| Formula | Space group | System | Functional | Mean electron effective mass [m_e] |
|---|---|---|---|---|
| InAl2As2Sb | Imm2 | -1% uniaxial strain along [001] | PBEsol | 0.06 |